Simulation summary

fergusonite YNbO4 (C2/c)
functional: HSEsol
magnetic moment: 0.00 μB per atom

Ca1 Sn1 Sr1 (F-43m)
functional: DFT (r2SCAN)
bulk modulus: 30 GPa

Ba1 Bi2 Mg2 (Pnma)
functional: HSE06+D3
calculated least direct gap: 1.03 eV
density: 6.41 g/cm³
energy above competing phases: 35 meV/atom
measured: Ba1 Bi2 Mg2 (Al2CaSi2 type, P-3m1): density 5.95 g/cm³ (X-ray density)

NaSrP (P-62m)
functional: DFT (r2SCAN)
electronic permittivity by r2SCAN: 6.71

Si1 Tc2 V1 (P4/mmm), (102) facet
functional: DFT (PBEsol)
surface energy: 2.72 J/m²

Ba1 O5 Ti2 (Cmcm), (010) facet
functional: DFT (r2SCAN)
surface energy: 0.43 J/m²

Ge1 K1 Te3 Tl1 (Pnma), temperature: 300
functional: Boltzmann equation in PET-MAD, on a structure that the potential relaxed and DFT didn't
share of the lattice thermal conductivity that is tunnelling between modes at 300 K by the Boltzmann equation in a learned potential: 35.80 %
share of the heat-carrying phonons' scattering that is by four-phonon collisions at 300 K by the Boltzmann equation in a learned potential: 14.2 %
free path beyond which half of the heat is carried at 300 K by the Boltzmann equation in a learned potential: 15.0 nm
lattice thermal conductivity along a at 300 K by the Boltzmann equation in a learned potential: 0.28 W/(m K)
lattice thermal conductivity along b at 300 K by the Boltzmann equation in a learned potential: 0.27 W/(m K)
lattice thermal conductivity along c at 300 K by the Boltzmann equation in a learned potential: 0.22 W/(m K)

Au6 Sc2 Y1 (Immm)
functional: DFT (r2SCAN)
bulk modulus: 123 GPa

Pt3Cu2In3 (Cmcm)
functional: DFT (r2SCAN)
formation energy: -0.45 eV per atom

Fe1 O4 Sm1 Sr1 (Aem2)
functional: r²SCAN+U
remark: 4f moments left out
magnetic moment: 0.00 μB per atom

Bi1 O3 Zn1 (R3)
functional: DFT (r2SCAN)
shear modulus: 34 GPa
Young's modulus: 95 GPa

In16 O17 (I-4m2)
functional: DFT (r2SCAN)
calculated band gap: 0.54 eV

ZnAl5As6 (P31m)
functional: DFT (r2SCAN)
ratio of the second-greatest to the greatest of the three principal plasma energies: 1
share of sunlight that a flat surface absorbs: 74 %
transmittance of daylight through a film 200 nm thick: 38 %
plasmonic quality −ε1/ε2 at 555 nm: 0.00
reflectance at 555 nm: 20 %
contrast of the reflectance between polarisations at 555 nm: 6 points

Re1 S1 Te1 (F-43m)
functional: hybrid DFT (HSE06)
calculated least direct gap: 1.17 eV

BaMgPt2O6 (Pnma)
functional: hybrid DFT (HSE06)
calculated band gap: 2.47 eV

BaYbF4 (I41/amd)
functional: DFT (r2SCAN)
density: 6.37 g/cm³
energy above competing phases: 34 meV/atom
cohesive energy: 5.33 eV/atom